Simulation summary

Compound & Space group & Theory & Result \\
\hline
Mn2Ga2Ge & C2/m, monoclinic & DFT-r2SCAN & Mn 3d partial density of states at the Fermi level per eV per Mn atom 0.49; Ga 4s partial density of states at the Fermi level per eV per Ga atom 0.043; Ga 4p partial density of states at the Fermi level per eV per Ga atom 0.15; Ge 4s partial density of states at the Fermi level per eV per Ge atom 0.038; Ge 4p partial density of states at the Fermi level per eV per Ge atom 0.19 \\
Sr2AcAlO5 & I4/mcm & DFT-r2SCAN & electron effective mass in the ab plane 1.7 mₑ; electron m* (∥ c) 0.81 mₑ \\
Mn(BH4)2 & P-4n2 & DFT-r2SCAN & average Bader volume of Mn 12.3 Å³; average Bader volume of B 3.7 Å³; average Bader volume of H 8.9 Å³ \\
MoNiPt2 & I4/mmm & DFT-r2SCAN & ε2^inter(0.5 eV) 56; ε2^inter(0.75 eV) 49; ε2^inter(1 eV) 42; ε2^inter(1.25 eV) 38; ε2^inter(1.5 eV) 36; ε2^inter(2 eV) 36 \\
SrAu2Si2 & P4/nmm, tetragonal & DFT-r2SCAN & (ρλ)_max (worst transport axis) 20.7 ×10⁻¹⁶ Ω m² \\
Tl2PbHgBr4 & C2/m, monoclinic & DFT-HSE06 & theoretical smallest direct band-gap energy Eg,dir 2.70 eV; theoretical band gap in the presence of spin-orbit coupling 2.03 eV; theoretical smallest same-k valence-to-conduction gap with SOC 2.48 eV \\
CuNiF4 & P2_1/c, monoclinic & r2SCAN+U & DOS effective mass md* of the conduction band 14 mₑ; effective density of states in the conduction band at 300 K 1.3e+21 cm⁻³; E(next same-spin CB) − E(lowest CB) 2.47 eV; valence-band hole effective mass 6.4 mₑ; valence-band density-of-states effective mass 9.9 mₑ; VB effective density of states at 300 K 7.8e+20 cm⁻³ \\
ZnV2O4 & P1, triclinic & r2SCAN+U & elastic constant C11 294 GPa; elastic constant C12 138 GPa; elastic constant C13 133 GPa; elastic constant C22 286 GPa; elastic constant C23 137 GPa; elastic constant C33 302 GPa \\
ZrSn(BO3)2 & R-3, rhombohedral & DFT-HSE06 & theoretical smallest direct band-gap energy Eg,dir 4.64 eV; theoretical band gap in the presence of spin-orbit coupling 4.53 eV; theoretical smallest same-k valence-to-conduction gap with SOC 4.58 eV \\
Ce3CI5 & P-1 & r2SCAN+U & me* (19° from a*) 3.1 mₑ; electron effective mass at 14° from the b axis 4.5 mₑ; me* (⊥ ab) 45 mₑ \\
Sc2Ti2SbAs & I4mm & DFT-r2SCAN & intraband plasma frequency 1.84 eV; vF,rms 2.21 ×10⁵ m/s; bulk resistivity × electron mean free path 34.8 ×10⁻¹⁶ Ω m²; minimum unscreened plasma frequency 1.60 eV; Drude plasma energy (maximum over directions) 1.95 eV; best-axis ρλ 31.3 ×10⁻¹⁶ Ω m² \\
ordered Ta0.5Nb0.5Al3 & P4/mmm, tetragonal & DFT-r2SCAN & Ta 5d electron count per atom (filled states) 4.5; centre of gravity of the occupied Ta 5d states with respect to the Fermi energy -2.36 eV; Nb 4d electron count per atom (filled states) 4.8; centre of gravity of the occupied Nb 4d states with respect to the Fermi energy -2.27 eV; Al 3p electron count per atom (filled states) 2.1; centre of gravity of the occupied Al 3p states with respect to the Fermi energy -4.02 eV \\
Sc5HfAs6 & C2/m, monoclinic & DFT-r2SCAN & bare intraband plasma frequency ħω_p 3.57 eV; minimum unscreened plasma energy over polarizations 3.51 eV; lowest plasmon excitation energy 17.66 eV; solar absorptivity of the opaque material 59 %; light transmittance τv of a 10 nm layer 31 %; width of the energy range where the principal components of Re ε differ in sign 0.00 eV \\
VCr3 & Immm, orthorhombic & DFT-r2SCAN & electric field gradient Vzz at V -0.54 ×10²¹ V/m²; (Vxx − Vyy)/Vzz at the V site 0.35; V quadrupolar coupling constant CQ (absolute value) 0.685 MHz; highest ν_NQR(V) 0.145 MHz \\
Ca2Cu4InGa3 & P-4m2, tetragonal & DFT-r2SCAN & density of states at the Fermi level 0.43 per eV per atom \\
ScPuCl5 & C2/c, monoclinic & r2SCAN+rVV10 & hull distance 94 meV per atom; cohesive energy Ec 4.43 eV atom⁻¹; density 4.17 g/cc; heat of formation with spin-orbit effects included -2.323 eV atom⁻¹ \\
YZr3N4 & Cmmm, orthorhombic & DFT-r2SCAN & incompressibility 239 GPa \\
Na3U2NpS6 & C2/m & DFT-r2SCAN & max. atomic-sphere spin moment ms 3.69 Bohr magnetons \\
MgHf2Ti3N6 & C2/m & DFT-r2SCAN & Hf 5d partial density of states at the Fermi level per eV per Hf atom 0.22; Ti 3d partial density of states at the Fermi level per eV per Ti atom 0.76; N 2p partial density of states at the Fermi level per eV per N atom 0.071 \\
CrRhIr & I4mm & DFT-r2SCAN & CIELAB lightness L* 86; color coordinate a* 0.00; b* (CIELAB color) 2; CIE 1976 a,b chroma 2 \\
V4C2PS & P-6m2, hexagonal & DFT-r2SCAN & electric field gradient Vzz at C 0.47 ×10²¹ V/m²; (Vxx − Vyy)/Vzz at the C site 0.00; electric field gradient Vzz at P -3.24 ×10²¹ V/m²; (Vxx − Vyy)/Vzz at the P site 0.00; electric field gradient Vzz at S 1.97 ×10²¹ V/m²; (Vxx − Vyy)/Vzz at the S site 0.00 \\
NaGeTeO5 & C2/c, monoclinic & DFT-r2SCAN & absorption cross section per particle volume (C_abs/V) for a small sphere immersed in water, 400 to 700 nm 0.63 μm²/μm³; absorption cross section per particle volume (C_abs/V) for a small sphere immersed in water, 700 to 1350 nm 14 μm²/μm³ \\
Sc5RuPt4 & P4/mmm & DFT-r2SCAN & bare intraband plasma frequency ħω_p 6.05 eV; minimum unscreened plasma energy over polarizations 5.96 eV; lowest plasmon excitation energy 11.98 eV; −Re(ε)/Im(ε) at a wavelength of 633 nm 0.88; solar absorptivity of the opaque material 36 %; light transmittance τv of a 10 nm layer 49 % \\
BaRh2In9 & P6/mmm, hexagonal & DFT-r2SCAN & Ba 5d partial density of states at the Fermi level per eV per Ba atom 0.26; Rh 4d partial density of states at the Fermi level per eV per Rh atom 0.16; In 5s partial density of states at the Fermi level per eV per In atom 0.028; In 5p partial density of states at the Fermi level per eV per In atom 0.13 \\
Y10Sn4C3 & I4/mmm, tetragonal & DFT-r2SCAN & average Bader volume of Y 17.1 Å³; average Bader volume of Sn 47.1 Å³; average Bader volume of C 18.9 Å³ \\
NaFeCr2O8 & C2/m & r2SCAN+U & m*h,b 1.7 mₑ; hole effective mass at 10° from [10−1] 2.6 mₑ; hole effective mass at 23° from [101] 14 mₑ \\
TiPdAu2 & Pmmn & DFT-r2SCAN & relative change in magnetic moment per unit volumetric strain, (dM/M)/(dV/V) 3.75; bulk modulus 173 GPa \\
CuCo2Se4 & C2/m & DFT-r2SCAN & Co quadrupolar coupling constant CQ (absolute value) 14.7 MHz; highest ν_NQR(Co) 3.08 MHz \\
Ba2Pt6GaB & R-3m, rhombohedral & DFT-r2SCAN & theoretical band gap in the presence of spin-orbit coupling 0.00 eV \\
FrPbAs & R3m, rhombohedral & r2SCAN+rVV10 shifted to the HSE06 gap & ordinary index no at 589 nm (E ⊥ c) 3.95; n (E ∥ c, λ = 589 nm) 3.15 \\
K3AgCu2F9 & P-3m1, trigonal & DFT-HSE06 & theoretical band gap 0.51 eV \\
WFeGe & F-43m, cubic & DFT-r2SCAN & rate of change of the band gap with pressure -1.4 meV/GPa; theoretical band gap volume deformation potential 0.33 eV; theoretical slope of the minimum direct gap vs. ln(V/V0) -1.56 eV; bulk modulus 235 GPa \\